Within DFT (PBE), In2NTe (space group R-3m) is found to have an E$_{form}$ of 0.31 eV per atom.
Within DFT (PBEsol), monoclinic Al$_{3}$Ga$_{3}$In$_{2}$N$_{8}$ (space group Pm) is found to have a hole effective mass (harmonic mean over directions) of 0.560 mₑ.
VSnZrSe6 (space group P3m1) was studied in MACE-MPA-0 (machine-learned potential) (remark: doubtful: it includes the strain energy of another functional's geometry), where its E$_{form}$ equals -0.73 eV per atom.
Within MACE-MPA-0 (machine-learned potential), tetragonal Ba$_{2}$O$_{6}$TiZr (space group P4/mmm) (8 GPa) is found to have an atomic volume of 13.7 Å³/atom.
Within DFT (r2SCAN), indium(III) nitride (InN) (under biaxial strain of +3% in the (0001) plane) is found to have an energy difference ΔE with respect to the unstrained lattice of 21.27 meV per atom and a mean in-plane stress (negative in compression) of 7.083 GPa.
trigonal Cd$_{4}$Pb$_{2}$S$_{3}$Se$_{3}$ (space group P3m1) was studied in rSCAN (remark: doubtful), where its CBM effective mass equals 0.71 mₑ.
hexagonal ordered Ta$_{0.5}$Nb$_{0.5}$N (space group P-6) (-1.5% axial strain in the [0001] direction) was studied in DFT (PBE), where its theoretical band gap equals 0.00 eV.
Within DFT (PBEsol), CsInNb2O7 (space group P4/mmm) (on the lattice of CsLaNb2O7) is found to have an average nearest-neighbor distance ⟨d$_{NN}$⟩ of 2.100 Å and an average distance from the In site to its 12 nearest neighbors of 2.654 Å.
trigonal SSeW (space group P-3m1) (P-3m1 chemical order, 14% hetero-pairs) was studied in GFN1-xTB (tight binding), where its relative energy vs. P-6m2 ordering equals 16.91 meV per atom.
rhombohedral AlInO$_{3}$ (space group R32) was studied in SevenNet-l3i5 (machine-learned potential), where its softest optical mode frequency at q = 0 (negative if unstable) equals 145.2 cm-1.
Within DFT (r2SCAN), CoFe (space group Amm2) is found to have a net magnetization of 2.29 Bohr magnetons per atom. Measurements on CoFe (CuZn type, Pm-3m) find a saturation moment per atom of 2.35 μB (0 K, ordered state).
monoclinic Fe$_{3}$Na$_{2}$O$_{8}$Ta (space group C2/m) was studied in PBE+U, where its net magnetization equals 0.36 Bohr magnetons per atom.
Within DFT (PBEsol), hexagonal HfN$_{4}$Nb$_{3}$ (space group P-6m2) (under biaxial strain of -1.5% in the (10-10) plane) is found to have an atomic volume of 10.4 Å³/atom.
cubic BaBrI (space group F-43m) was studied in MACE-MPA-0+D3(BJ) (machine-learned potential), where its atomic volume equals 42.3 Å³/atom.
Within DFT (PBE), orthorhombic Ag$_{4}$CuIn$_{2}$Pd (space group Pmm2) (remark: without LO-TO splitting) is found to have a highest phonon wavenumber at q = 0 (without LO–TO splitting) of 166 cm-1.
Within HSE06+D3(BJ)-ATM, orthorhombic MgTe$_{3}$Zn$_{2}$ (space group Imm2) is found to have a theoretical minimum direct energy gap of 2.513 eV.